a shorted capacitor of polar (Pca21) Hf0.5Zr0.5O2 (001) between W(110) electrodes, 8 cation planes thick, ordered alloy, bcc W strained to fit the film, abrupt single-domain model, polarization counted from cubic fluorite, with 1/2 F added for each outermost cation at its top interface, polarized toward the top interface, planes counted from the interface that the polarization points away from / r²SCAN+rVV10 (remark: not checked against measurements) / polar cation–anion off-centring along the film normal in cation layer 2 0.30 Å / polar cation–anion off-centring along the film normal in cation layer 3 0.31 Å / polar cation–anion off-centring along the film normal in cation layer 4 0.32 Å / polar cation–anion off-centring along the film normal in cation layer 5 0.32 Å / polar cation–anion off-centring along the film normal in cation layer 6 0.33 Å / polar cation–anion off-centring along the film normal in cation layer 7 0.33 Å